According to DFT-r2SCAN, an O atom (bonded to 3 Ga; 3.05 Å from the defect) at an O vacancy (charge 0; the missing O was bonded to 2 In, 1 Ga and 1 Zn; nearest metals Zn at 1.5 Å, In at 1.9 Å, Ga at 2.1 Å, In at 3.0 Å and Ga at 3.6 Å) in amorphous InGaZnO4 (cooled at 3 K/ps) (remark: such values missed their lab check; a learned potential made the glass; includes a lasting rearrangement of the glass) has an electric quadrupole coupling constant C_Q of the O-17 nucleus of 4.87 MHz and a quadrupole asymmetry parameter η of 0.57.

At the DFT-r2SCAN level, the 43° (-6 4 2 11)/(3 -2 -1 -1) asymmetric GB in hcp Ru (remark: not checked against measurements) shows a grain boundary formation energy of 2.16 J/m2.